Relaxed structures from a DFT study of Na on Ga's site at the threading edge (a-type) dislocation in GaN (P63mc)

They can include metastable forms and reference structures, such as a clean host or a free molecule. Learned potentials proposed many of the starting structures, and made any amorphous part.

The defect in the dipole's cell (Ga339N340Na, net moment 2 μB), relaxed in r2SCAN:
680
Lattice="27.1075 0 -0.0001 1.6682 27.6389 -0.0003 0 0 10.3674" pbc="T T T"
Ga 26.232 0.378 0
Ga 2.53 0.56 0
Ga 5.923 0.709 0
Ga 9.281 0.699 -0.001
Ga 7.61 3.471 -0.001
Ga 24.213 13.978 0
Ga 22.693 16.653 0
Ga 1.521 17.175 0
Ga 4.557 17.345 -0.001
Ga 26.983 19.889 0.003
Ga 2.945 20.062 0.002
Ga 6.062 20.157 0
Ga 9.193 20.172 -0.001
Ga 4.378 22.854 -0.001
Ga 7.614 22.916 -0.001
Ga 26.297 25.28 0.002
Ga 2.594 25.467 0.001
Ga 5.944 25.602 -0.001
Ga 9.256 25.641 -0.001
Ga 21.21 19.196 0.118
Na 21.08 22.172 0.085
N 18.033 8.443 1.946
N 21.158 8.389 1.946
N 24.292 8.423 1.946
N 27.403 8.548 1.944
N 14.941 8.581 1.944
N 3.329 8.764 1.935
N 11.924 8.793 1.934
N 6.151 9.168 1.887
N 9.108 9.185 1.884
N 19.639 11.202 1.938
N 22.699 11.181 1.939
N 16.606 11.334 1.939
N 25.749 11.281 1.939
N 1.646 11.487 1.937
N 13.613 11.537 1.935
N 4.578 11.795 1.921
N 10.682 11.82 1.919
N 7.628 11.929 1.915
N 21.176 13.957 1.929
N 24.197 14.01 1.933
N 18.17 14.083 1.933
N 27.187 14.214 1.936
N 15.188 14.291 1.935
N 3.047 14.481 1.934
N 12.215 14.521 1.932
N 6.089 14.636 1.93
N 9.171 14.648 1.93
N 22.677 16.726 1.921
N 19.71 16.813 1.925
N 25.645 16.92 1.932
N 16.748 17.04 1.934
N 1.505 17.195 1.94
N 13.76 17.252 1.937
N 4.547 17.358 1.939
N 7.631 17.42 1.938
N 10.715 17.384 1.938
N 21.244 19.607 1.897
N 24.073 19.588 1.916
N 18.369 19.771 1.92
N 26.996 19.901 1.943
N 15.377 19.979 1.938
N 2.949 20.07 1.944
N 12.306 20.113 1.942
N 6.062 20.16 1.944
N 9.191 20.175 1.944
N 24.983 22.507 1.95
N 17.32 22.604 1.941
N 19.458 0.146 1.965
N 22.82 0.173 1.969
N 16.066 0.29 1.964
N 26.229 0.34 1.963
N 2.528 0.526 1.963
N 12.668 0.496 1.964
N 5.92 0.688 1.968
N 9.278 0.68 1.968
N 17.825 2.918 1.961
N 21.137 2.876 1.96
N 24.463 2.932 1.961
N 0.732 3.078 1.961
N 14.469 3.063 1.962
N 4.148 3.271 1.966
N 11.064 3.268 1.966
N 7.609 3.462 1.98
N 19.521 5.628 1.955
N 22.773 5.625 1.955
N 16.26 5.71 1.957
N 26.049 5.703 1.957
N 2.27 5.86 1.96
N 12.949 5.873 1.96
N 5.69 6.13 1.972
N 9.538 6.148 1.971
N 28.249 22.709 1.95
N 4.381 22.843 1.952
N 14.065 22.788 1.952
N 7.613 22.907 1.953
N 10.838 22.889 1.952
N 22.818 25.01 1.975
N 19.344 25.14 1.956
N 26.301 25.241 1.968
N 2.594 25.436 1.96
N 15.919 25.37 1.962
N 5.941 25.58 1.96
N 9.252 25.624 1.961
N 12.563 25.551 1.96
Ga 19.472 2.005 2.588
Ga 22.806 2.028 2.591
Ga 16.116 2.135 2.59
Ga 26.181 2.176 2.592
Ga 12.726 2.335 2.593
Ga 2.478 2.362 2.594
Ga 5.907 2.543 2.597
Ga 9.307 2.536 2.597
Ga 21.144 4.721 2.589
Ga 17.871 4.763 2.588
Ga 24.426 4.774 2.59
Ga 0.643 4.91 2.591
Ga 14.565 4.9 2.589
Ga 4.036 5.103 2.596
Ga 11.184 5.104 2.595
Ga 7.608 5.323 2.633
Ga 16.438 7.549 2.59
Ga 19.577 7.469 2.59
Ga 22.735 7.465 2.591
Ga 25.89 7.539 2.592
Ga 1.902 7.68 2.593
Ga 13.341 7.695 2.591
Ga 4.925 7.888 2.592
Ga 10.333 7.905 2.591
Ga 21.163 10.222 2.59
Ga 18.082 10.28 2.59
Ga 24.253 10.256 2.591
Ga 15.042 10.422 2.589
Ga 27.316 10.384 2.591
Ga 3.217 10.599 2.587
Ga 12.047 10.632 2.585
Ga 6.135 10.957 2.586
Ga 9.132 10.971 2.584
Ga 19.638 13.027 2.588
Ga 22.699 13.003 2.589
Ga 25.749 13.108 2.59
Ga 16.617 13.171 2.587
Ga 1.644 13.322 2.588
Ga 13.63 13.379 2.585
Ga 4.609 13.604 2.589
Ga 10.662 13.63 2.587
Ga 7.634 13.724 2.587
Ga 21.169 15.766 2.584
Ga 24.213 15.823 2.588
Ga 18.161 15.911 2.583
Ga 27.208 16.04 2.59
Ga 15.19 16.133 2.585
Ga 3.073 16.306 2.591
Ga 12.203 16.347 2.588
Ga 6.105 16.452 2.59
Ga 9.166 16.464 2.589
Ga 22.637 18.533 2.578
Ga 19.754 18.651 2.568
Ga 25.63 18.726 2.595
Ga 16.809 18.882 2.582
Ga 1.474 19.027 2.593
Ga 13.805 19.088 2.587
Ga 4.531 19.185 2.591
Ga 7.632 19.246 2.59
Ga 10.735 19.212 2.589
Ga 18.803 21.536 2.611
Ga 26.727 21.717 2.593
Ga 15.632 21.805 2.572
Ga 2.806 21.895 2.588
Ga 12.424 21.944 2.585
Ga 6.016 21.99 2.588
Ga 9.221 22.007 2.588
Ga 21.034 24.278 2.619
Ga 24.637 24.319 2.599
Ga 17.559 24.42 2.575
Ga 28.059 24.531 2.59
Ga 14.195 24.617 2.585
Ga 4.303 24.674 2.589
Ga 7.607 24.743 2.589
Ga 10.891 24.724 2.588
Ga 22.808 26.907 2.588
Ga 19.392 27 2.578
Ga 26.232 27.079 2.592
Ga 15.989 27.205 2.588
Ga 2.535 27.268 2.592
Ga 5.923 27.421 2.591
Ga 12.606 27.393 2.59
Ga 9.266 27.469 2.591
Ga 7.635 8.445 2.714
Ga 23.798 21.257 2.735
N 20.613 22.349 2.777
N 21.146 4.736 4.547
N 17.874 4.781 4.547
N 24.426 4.793 4.547
N 0.637 4.934 4.549
N 14.57 4.923 4.549
N 16.447 7.545 4.536
N 19.581 7.469 4.538
N 22.734 7.467 4.538
N 25.883 7.539 4.536
N 1.884 7.672 4.531
N 13.362 7.684 4.53
N 4.892 7.864 4.52
N 10.37 7.878 4.519
N 7.638 8.152 4.507
N 21.163 10.214 4.532
N 24.257 10.247 4.533
N 18.079 10.267 4.532
N 15.036 10.403 4.53
N 27.324 10.368 4.531
N 3.227 10.581 4.526
N 12.04 10.611 4.525
N 6.15 10.914 4.503
N 9.118 10.93 4.501
N 19.632 13.009 4.525
N 22.705 12.99 4.526
N 16.603 13.147 4.527
N 25.765 13.089 4.528
N 1.662 13.302 4.528
N 13.614 13.354 4.527
N 4.625 13.58 4.52
N 10.647 13.605 4.519
N 7.635 13.703 4.515
N 21.168 15.741 4.514
N 24.234 15.797 4.519
N 18.144 15.882 4.518
N 27.22 16.025 4.528
N 15.176 16.107 4.527
N 3.085 16.287 4.529
N 12.189 16.325 4.527
N 6.11 16.436 4.527
N 9.16 16.448 4.526
N 22.677 18.466 4.493
N 19.728 18.592 4.496
N 25.61 18.727 4.526
N 16.805 18.854 4.523
N 1.469 19.012 4.536
N 13.799 19.069 4.533
N 4.53 19.175 4.536
N 7.63 19.238 4.535
N 10.73 19.2 4.534
N 15.611 21.801 4.538
N 2.794 21.897 4.546
N 12.417 21.943 4.543
N 6.011 21.994 4.544
N 9.218 22.009 4.543
N 19.473 2.032 4.555
N 22.81 2.054 4.555
N 16.111 2.174 4.553
N 26.183 2.208 4.552
N 2.478 2.395 4.557
N 12.723 2.37 4.557
N 5.907 2.567 4.566
N 9.304 2.56 4.566
N 4.032 5.131 4.558
N 11.187 5.131 4.558
N 7.608 5.334 4.591
N 23.543 21.347 4.563
N 18.741 21.542 4.573
N 26.681 21.719 4.552
N 24.632 24.339 4.566
N 20.992 24.358 4.594
N 17.548 24.458 4.55
N 28.054 24.549 4.555
N 14.19 24.638 4.551
N 4.3 24.692 4.552
N 10.888 24.739 4.55
N 7.605 24.758 4.551
N 22.81 26.932 4.563
N 19.379 27.064 4.55
N 26.233 27.112 4.556
N 15.982 27.246 4.554
N 2.535 27.299 4.554
N 5.923 27.447 4.557
N 12.601 27.419 4.556
N 9.264 27.49 4.557
Ga 20.468 22.481 4.903
Ga 19.449 0.178 5.181
Ga 22.82 0.206 5.183
Ga 16.054 0.337 5.183
Ga 26.23 0.377 5.184
Ga 12.664 0.529 5.183
Ga 2.53 0.56 5.184
Ga 5.922 0.71 5.184
Ga 9.279 0.7 5.183
Ga 17.823 2.941 5.179
Ga 21.137 2.896 5.18
Ga 24.463 2.958 5.18
Ga 0.731 3.109 5.181
Ga 14.467 3.094 5.18
Ga 4.149 3.305 5.181
Ga 11.064 3.301 5.18
Ga 7.609 3.472 5.183
Ga 19.522 5.636 5.178
Ga 22.772 5.635 5.178
Ga 16.264 5.719 5.176
Ga 26.045 5.714 5.177
Ga 2.264 5.873 5.173
Ga 12.956 5.884 5.171
Ga 5.694 6.156 5.168
Ga 9.536 6.176 5.167
Ga 18.034 8.434 5.18
Ga 21.158 8.383 5.18
Ga 24.291 8.416 5.181
Ga 27.4 8.535 5.181
Ga 14.946 8.565 5.18
Ga 3.323 8.743 5.18
Ga 11.934 8.771 5.178
Ga 6.185 9.112 5.158
Ga 9.08 9.13 5.156
Ga 19.633 11.185 5.181
Ga 22.702 11.166 5.182
Ga 16.596 11.314 5.179
Ga 25.758 11.262 5.182
Ga 1.658 11.466 5.179
Ga 13.603 11.514 5.177
Ga 4.601 11.766 5.174
Ga 10.664 11.792 5.173
Ga 7.631 11.904 5.172
Ga 21.171 13.933 5.181
Ga 24.211 13.983 5.183
Ga 18.154 14.056 5.179
Ga 27.206 14.192 5.181
Ga 15.171 14.269 5.178
Ga 3.069 14.458 5.18
Ga 12.198 14.498 5.178
Ga 6.1 14.619 5.178
Ga 9.166 14.631 5.178
Ga 22.689 16.67 5.18
Ga 19.69 16.762 5.175
Ga 25.657 16.908 5.183
Ga 16.731 17.022 5.179
Ga 1.521 17.174 5.183
Ga 13.748 17.232 5.181
Ga 4.557 17.344 5.183
Ga 7.633 17.409 5.181
Ga 10.709 17.37 5.181
Ga 24.04 19.611 5.181
Ga 18.366 19.749 5.2
Ga 26.986 19.888 5.186
Ga 15.38 19.967 5.182
Ga 2.947 20.062 5.185
Ga 12.308 20.105 5.183
Ga 6.063 20.157 5.184
Ga 9.193 20.172 5.183
Ga 24.933 22.506 5.183
Ga 17.268 22.629 5.205
Ga 28.235 22.717 5.18
Ga 14.06 22.795 5.181
Ga 4.378 22.854 5.183
Ga 7.613 22.916 5.182
Ga 10.838 22.896 5.182
Ga 22.821 25.065 5.207
Ga 19.285 25.237 5.206
Ga 26.3 25.278 5.187
Ga 15.909 25.405 5.182
Ga 2.594 25.467 5.184
Ga 5.943 25.602 5.183
Ga 9.254 25.641 5.183
Ga 12.562 25.571 5.182
Ga 21.238 19.29 5.329
N 20.427 22.492 6.924
N 22.818 0.17 7.15
N 16.064 0.293 7.148
N 26.23 0.341 7.147
N 2.528 0.527 7.147
N 12.665 0.499 7.148
N 17.825 2.917 7.144
N 21.136 2.874 7.144
N 24.462 2.931 7.144
N 0.732 3.078 7.145
N 14.468 3.064 7.145
N 4.148 3.272 7.149
N 19.521 5.628 7.138
N 22.772 5.624 7.139
N 16.26 5.71 7.14
N 26.049 5.702 7.14
N 2.27 5.86 7.144
N 12.949 5.873 7.144
N 18.033 8.443 7.129
N 21.158 8.388 7.13
N 24.292 8.422 7.13
N 27.403 8.548 7.128
N 14.941 8.581 7.127
N 3.329 8.764 7.119
N 11.924 8.793 7.117
N 6.151 9.168 7.07
N 9.108 9.185 7.068
N 19.639 11.201 7.122
N 22.7 11.181 7.122
N 16.606 11.333 7.122
N 25.749 11.28 7.122
N 1.646 11.487 7.12
N 13.613 11.537 7.119
N 4.578 11.795 7.105
N 10.682 11.82 7.103
N 7.628 11.928 7.099
N 21.176 13.955 7.113
N 24.198 14.008 7.115
N 18.169 14.081 7.115
N 27.188 14.212 7.12
N 15.187 14.291 7.119
N 3.047 14.481 7.117
N 12.215 14.52 7.115
N 6.089 14.636 7.114
N 9.171 14.648 7.113
N 22.678 16.72 7.101
N 19.71 16.808 7.102
N 25.646 16.917 7.116
N 16.747 17.042 7.117
N 1.506 17.194 7.124
N 13.759 17.251 7.121
N 4.547 17.358 7.122
N 7.631 17.42 7.122
N 10.715 17.383 7.121
N 21.244 19.606 7.13
N 24.078 19.576 7.099
N 18.365 19.766 7.112
N 26.998 19.9 7.127
N 15.374 19.979 7.122
N 2.951 20.07 7.127
N 12.304 20.113 7.126
N 6.062 20.16 7.128
N 9.191 20.175 7.128
N 24.998 22.507 7.137
N 17.281 22.616 7.144
N 28.254 22.71 7.134
N 4.382 22.843 7.136
N 14.058 22.787 7.136
N 7.612 22.907 7.136
N 10.835 22.889 7.136
N 2.595 25.437 7.144
N 15.904 25.378 7.144
N 5.941 25.581 7.144
N 9.251 25.624 7.145
N 12.559 25.552 7.144
N 19.454 0.141 7.151
N 5.92 0.689 7.152
N 9.277 0.68 7.152
N 11.063 3.27 7.15
N 7.608 3.463 7.164
N 5.69 6.13 7.155
N 9.537 6.149 7.155
N 22.837 25.001 7.162
N 19.297 25.154 7.156
N 26.307 25.241 7.15
Ga 19.472 2.002 7.774
Ga 22.806 2.026 7.775
Ga 16.115 2.136 7.777
Ga 26.181 2.176 7.776
Ga 12.725 2.337 7.778
Ga 2.478 2.362 7.778
Ga 5.907 2.543 7.781
Ga 9.307 2.537 7.781
Ga 21.144 4.72 7.773
Ga 17.871 4.762 7.773
Ga 24.426 4.773 7.773
Ga 0.643 4.91 7.775
Ga 14.565 4.901 7.773
Ga 4.037 5.103 7.78
Ga 11.183 5.105 7.779
Ga 7.608 5.324 7.817
Ga 16.438 7.549 7.774
Ga 19.577 7.468 7.774
Ga 22.735 7.464 7.774
Ga 25.89 7.538 7.775
Ga 1.902 7.679 7.776
Ga 13.341 7.695 7.775
Ga 4.925 7.888 7.776
Ga 10.333 7.905 7.774
Ga 21.163 10.222 7.774
Ga 18.082 10.279 7.774
Ga 24.253 10.256 7.775
Ga 15.041 10.422 7.772
Ga 27.317 10.383 7.775
Ga 3.218 10.599 7.771
Ga 12.047 10.632 7.769
Ga 6.135 10.957 7.769
Ga 9.132 10.971 7.768
Ga 19.638 13.026 7.771
Ga 22.7 13.002 7.772
Ga 25.75 13.106 7.773
Ga 16.616 13.17 7.769
Ga 1.645 13.321 7.772
Ga 13.63 13.378 7.769
Ga 4.609 13.604 7.773
Ga 10.662 13.629 7.771
Ga 7.634 13.724 7.771
Ga 21.167 15.765 7.766
Ga 24.214 15.819 7.77
Ga 18.16 15.91 7.763
Ga 27.21 16.039 7.774
Ga 15.189 16.133 7.77
Ga 3.073 16.305 7.774
Ga 12.203 16.346 7.772
Ga 6.105 16.452 7.774
Ga 9.166 16.464 7.773
Ga 22.644 18.52 7.762
Ga 19.745 18.64 7.756
Ga 25.635 18.723 7.782
Ga 16.806 18.883 7.777
Ga 1.476 19.026 7.777
Ga 13.803 19.088 7.772
Ga 4.532 19.185 7.775
Ga 7.632 19.246 7.774
Ga 10.734 19.212 7.773
Ga 18.829 21.561 7.773
Ga 26.735 21.716 7.779
Ga 15.621 21.801 7.782
Ga 2.808 21.895 7.773
Ga 12.421 21.943 7.771
Ga 6.016 21.99 7.772
Ga 9.22 22.006 7.772
Ga 21.012 24.209 7.799
Ga 24.644 24.32 7.789
Ga 17.535 24.427 7.784
Ga 28.062 24.531 7.775
Ga 14.19 24.617 7.772
Ga 4.304 24.674 7.773
Ga 7.606 24.743 7.773
Ga 10.889 24.724 7.773
Ga 22.806 26.896 7.782
Ga 19.391 27.002 7.792
Ga 26.231 27.08 7.775
Ga 15.986 27.209 7.776
Ga 2.535 27.268 7.776
Ga 5.923 27.422 7.775
Ga 12.605 27.394 7.775
Ga 9.265 27.469 7.775
Ga 7.635 8.444 7.897
Ga 23.816 21.248 7.905
N 19.472 2.034 9.738
N 22.817 2.065 9.738
N 16.112 2.166 9.739
N 26.185 2.21 9.736
N 2.479 2.395 9.74
N 12.724 2.366 9.742
N 21.146 4.737 9.731
N 17.874 4.779 9.731
N 24.428 4.796 9.731
N 0.638 4.935 9.732
N 14.57 4.92 9.733
N 4.032 5.131 9.742
N 11.188 5.129 9.742
N 16.447 7.544 9.719
N 19.58 7.468 9.721
N 22.735 7.467 9.722
N 25.885 7.54 9.72
N 1.884 7.672 9.714
N 13.361 7.682 9.714
N 4.892 7.864 9.704
N 10.37 7.877 9.702
N 7.637 8.152 9.691
N 21.163 10.212 9.716
N 24.258 10.246 9.716
N 18.078 10.264 9.715
N 15.035 10.4 9.714
N 27.325 10.368 9.715
N 3.227 10.581 9.71
N 12.039 10.61 9.708
N 6.15 10.914 9.686
N 9.118 10.929 9.685
N 19.63 13.004 9.709
N 22.707 12.986 9.71
N 16.598 13.14 9.71
N 25.767 13.087 9.711
N 1.662 13.303 9.712
N 13.612 13.352 9.711
N 4.625 13.58 9.704
N 10.646 13.604 9.703
N 7.635 13.703 9.699
N 21.167 15.73 9.699
N 24.238 15.79 9.702
N 18.132 15.862 9.699
N 27.219 16.027 9.712
N 15.171 16.101 9.711
N 3.085 16.287 9.713
N 12.188 16.325 9.711
N 6.11 16.437 9.711
N 9.16 16.448 9.71
N 22.69 18.444 9.673
N 19.696 18.535 9.672
N 25.603 18.731 9.712
N 16.795 18.837 9.713
N 1.466 19.012 9.72
N 13.798 19.068 9.717
N 4.529 19.175 9.719
N 7.629 19.238 9.719
N 10.73 19.201 9.718
N 23.526 21.354 9.733
N 18.811 21.496 9.692
N 26.677 21.719 9.736
N 15.626 21.8 9.737
N 2.793 21.897 9.73
N 12.422 21.944 9.729
N 6.011 21.994 9.728
N 9.219 22.009 9.728
N 17.572 24.449 9.745
N 21.078 24.387 9.699
N 28.055 24.55 9.739
N 14.197 24.637 9.737
N 4.301 24.692 9.736
N 10.89 24.739 9.735
N 7.606 24.758 9.735
N 22.835 26.969 9.748
N 26.238 27.116 9.74
N 15.987 27.236 9.74
N 2.536 27.3 9.738
N 5.924 27.446 9.74
N 12.603 27.418 9.741
N 9.265 27.49 9.741
N 5.908 2.566 9.75
N 9.305 2.559 9.75
N 7.609 5.333 9.775
N 24.637 24.346 9.753
N 19.385 27.046 9.751
Ga 6.185 9.112 10.342
Ga 9.08 9.129 10.34
Ga 18.37 19.771 10.338
Ga 17.379 22.587 10.336
Ga 22.786 25.08 10.341
Ga 19.389 25.152 10.337
Ga 19.454 0.174 10.358
Ga 22.827 0.217 10.365
Ga 16.066 0.319 10.364
Ga 12.669 0.522 10.366
Ga 17.822 2.939 10.362
Ga 21.138 2.896 10.362
Ga 24.467 2.963 10.364
Ga 0.732 3.11 10.365
Ga 14.469 3.089 10.363
Ga 4.15 3.305 10.365
Ga 11.066 3.299 10.364
Ga 19.522 5.635 10.361
Ga 22.772 5.635 10.362
Ga 16.264 5.717 10.359
Ga 26.047 5.716 10.36
Ga 2.265 5.873 10.356
Ga 12.957 5.881 10.355
Ga 5.694 6.156 10.352
Ga 9.536 6.175 10.351
Ga 18.033 8.432 10.363
Ga 21.158 8.381 10.364
Ga 24.291 8.415 10.364
Ga 27.4 8.536 10.365
Ga 14.946 8.563 10.363
Ga 3.324 8.744 10.364
Ga 11.933 8.77 10.361
Ga 19.633 11.181 10.365
Ga 22.702 11.163 10.366
Ga 16.594 11.309 10.363
Ga 25.759 11.261 10.366
Ga 1.658 11.466 10.363
Ga 13.603 11.512 10.361
Ga 4.601 11.766 10.358
Ga 10.663 11.791 10.357
Ga 7.631 11.904 10.355
Ga 21.171 13.924 10.364
Ga 18.149 14.045 10.363
Ga 27.206 14.193 10.365
Ga 15.169 14.265 10.361
Ga 3.069 14.458 10.364
Ga 12.198 14.498 10.362
Ga 6.1 14.619 10.362
Ga 9.166 14.631 10.361
Ga 19.675 16.729 10.365
Ga 25.655 16.91 10.366
Ga 16.728 17.015 10.361
Ga 13.748 17.233 10.363
Ga 7.633 17.41 10.365
Ga 10.709 17.37 10.365
Ga 24.027 19.617 10.365
Ga 15.385 19.966 10.363
Ga 12.309 20.106 10.366
Ga 24.928 22.512 10.359
Ga 28.233 22.718 10.364
Ga 14.077 22.793 10.364
Ga 10.842 22.896 10.365
Ga 15.933 25.388 10.365
Ga 12.569 25.568 10.365
